Calculated properties

With r²SCAN, we obtain for Ag2Al2SO3 (space group C2) an aggregate shear-wave velocity V$_S$ of 2.360 km/s and an elastic Debye temperature θ$_D$ of 324.2 K.
With PET-MAD-S 1.6 (machine-learned potential), we obtain for ordered Al$_{0.5}$In$_{0.5}$N (space group No. 65) an aggregate shear-wave velocity V$_S$ of 3.776 km/s and an elastic Debye temperature θ$_D$ of 529.8 K.
Calculations on Zn$_7$S$_3$Te$_3$Se (space group No. 8) with Stillinger-Weber (force field) yield an aggregate shear-wave velocity V$_S$ of 2.607 km/s and an elastic Debye temperature θ$_D$ of 301.7 K.
With PET-OMat-S (machine-learned potential), we obtain for Ti$_8$CuNi$_2$Pt intermetallic (space group No. 139) an aggregate shear-wave velocity V$_S$ of 2.739 km/s and an elastic Debye temperature θ$_D$ of 369.1 K.
Calculations on SrBa$_3$Se$_3$Te (space group No. 71) with PET-OMAD-S (machine-learned potential) yield an aggregate shear-wave velocity V$_S$ of 2.011 km/s and an elastic Debye temperature θ$_D$ of 202.3 K.
Calculations on Co$_6$BSiGe (space group No. 174) with SevenNet-0 (machine-learned potential) (remark: doubtful: it relaxed to a cell whose proportions differ from the given one's by over 8%) yield an aggregate shear-wave velocity V$_S$ of 2.981 km/s and an elastic Debye temperature θ$_D$ of 455.9 K.
With PET-OMat-S (machine-learned potential), we obtain for Al$_3$Co$_3$Ru$_3$Zr$_2$Hf (space group No. 44) an aggregate shear-wave velocity V$_S$ of 3.203 km/s and an elastic Debye temperature θ$_D$ of 434.5 K.
With MACE-MPA-0 (machine-learned potential), we obtain for Co4BC (space group Fdd2) (remark: doubtful: it relaxed to a cell whose proportions differ from the given one's by over 8%) an aggregate shear-wave velocity V$_S$ of 2.628 km/s and an elastic Debye temperature θ$_D$ of 419.8 K.
With r²SCAN, we obtain for NiCo$_3$Pd$_2$Ir$_2$Si$_4$ (space group No. 42) an aggregate shear-wave velocity V$_S$ of 2.762 km/s and an elastic Debye temperature θ$_D$ of 400.0 K.
Calculations on AlMn$_4$C$_2$As (space group No. 187) with GGA-PBEsol yield an aggregate shear-wave velocity V$_S$ of 3.862 km/s and an elastic Debye temperature θ$_D$ of 581.7 K.
Calculations on Hf$_5$TiCuTe$_2$ (hafnium titanium copper telluride) (space group No. 38) with PET-OMAD-S (machine-learned potential) yield an aggregate shear-wave velocity V$_S$ of 2.179 km/s and an elastic Debye temperature θ$_D$ of 268.0 K.
Calculations on NbTa$_3$N$_4$O$_4$ (space group No. 5) with SevenNet-l3i5 (machine-learned potential) yield an aggregate shear-wave velocity V$_S$ of 2.555 km/s and an elastic Debye temperature θ$_D$ of 361.7 K.
With PET-OMAD-S (machine-learned potential), we obtain for Cd$_5$ZnS$_5$Se (space group No. 3) an aggregate shear-wave velocity V$_S$ of 1.929 km/s and an elastic Debye temperature θ$_D$ of 223.4 K.
With GGA-PBEsol, we obtain for RbAu2AsS4 (space group No. 23) an aggregate shear-wave velocity V$_S$ of 1.064 km/s and an elastic Debye temperature θ$_D$ of 119.7 K.
With PET-OMat-S (machine-learned potential), we obtain for Nb$_2$Mo$_2$Co$_3$ intermetallic (space group No. 156) an aggregate shear-wave velocity V$_S$ of 3.359 km/s and an elastic Debye temperature θ$_D$ of 461.8 K.
With PET-OMat-S (machine-learned potential), we obtain for CdHg2Zn2S5 (space group Cm) an aggregate shear-wave velocity V$_S$ of 1.983 km/s and an elastic Debye temperature θ$_D$ of 229.9 K.
Calculations on SrCa$_2$Mg$_3$O$_6$ (strontium calcium magnesium oxide) (space group No. 12) with rigid-ion Morse (force field) yield an aggregate shear-wave velocity V$_S$ of 4.060 km/s and an elastic Debye temperature θ$_D$ of 584.1 K.
With PET-OMAD-S (machine-learned potential), we obtain for Ru3Pd3Al4Ga2 (space group C2/m) an aggregate shear-wave velocity V$_S$ of 3.094 km/s and an elastic Debye temperature θ$_D$ of 431.0 K.
With GGA-PBEsol, we obtain for Ta$_2$MgSe$_2$S$_2$ (space group No. 58) an aggregate shear-wave velocity V$_S$ of 2.644 km/s and an elastic Debye temperature θ$_D$ of 327.6 K.
With GGA-PBEsol, we obtain for VNi$_8$ intermetallic (space group No. 139) an aggregate shear-wave velocity V$_S$ of 3.380 km/s and an elastic Debye temperature θ$_D$ of 513.7 K.
With HSE, we obtain for ZrPtNi2Pd2 (space group Imm2) an aggregate shear-wave velocity V$_S$ of 2.605 km/s and an elastic Debye temperature θ$_D$ of 357.4 K.
Calculations on BeZnTeS (space group Cm) with PET-MAD-S 1.6 (machine-learned potential) yield an aggregate shear-wave velocity V$_S$ of 2.853 km/s and an elastic Debye temperature θ$_D$ of 342.1 K.
With MACE-MPA-0 (machine-learned potential), we obtain for HfNi$_2$Ru$_4$Zn intermetallic (space group No. 38) an aggregate shear-wave velocity V$_S$ of 2.210 km/s and an elastic Debye temperature θ$_D$ of 306.5 K.
Calculations on Fr$_4$NaLi$_3$Te$_4$ (francium sodium lithium telluride) (space group No. 121) with PET-MAD-S 1.6 (machine-learned potential) yield an aggregate shear-wave velocity V$_S$ of 1.062 km/s and an elastic Debye temperature θ$_D$ of 105.4 K.
With PET-OMat-S (machine-learned potential), we obtain for Ti$_2$CrMnO$_8$ (titanium chromium manganese oxide) (space group No. 8) an aggregate shear-wave velocity V$_S$ of 3.933 km/s and an elastic Debye temperature θ$_D$ of 576.7 K.
Calculations on TaCu$_2$LiSeS$_3$ (space group No. 8) with GGA-PBEsol yield an aggregate shear-wave velocity V$_S$ of 1.779 km/s and an elastic Debye temperature θ$_D$ of 208.2 K.
Calculations on Sb2TeSe2 (space group C2/m) with PET-OMat-S+D3(BJ) (machine-learned potential) yield an aggregate shear-wave velocity V$_S$ of 1.693 km/s and an elastic Debye temperature θ$_D$ of 184.5 K.
Calculations on Sc$_3$IrRhCu intermetallic (space group No. 12) with SevenNet-0 (machine-learned potential) yield an aggregate shear-wave velocity V$_S$ of 1.528 km/s and an elastic Debye temperature θ$_D$ of 200.4 K.
With GFN1-xTB (tight binding), we obtain for GaAl$_2$InP$_3$As (space group No. 6) an aggregate shear-wave velocity V$_S$ of 2.887 km/s and an elastic Debye temperature θ$_D$ of 339.0 K.
Calculations on Ba2CaMgGe2 (space group Pmc21) with PET-OMAD-S (machine-learned potential) yield an aggregate shear-wave velocity V$_S$ of 2.166 km/s and an elastic Debye temperature θ$_D$ of 230.6 K.
Calculations on NiCu6Ru2 (space group Immm) with PET-OMat-S (machine-learned potential) yield an aggregate shear-wave velocity V$_S$ of 2.344 km/s and an elastic Debye temperature θ$_D$ of 340.3 K.
Calculations on Sc6RuCo (space group I4/mmm) with GGA-PBEsol yield an aggregate shear-wave velocity V$_S$ of 2.528 km/s and an elastic Debye temperature θ$_D$ of 311.9 K.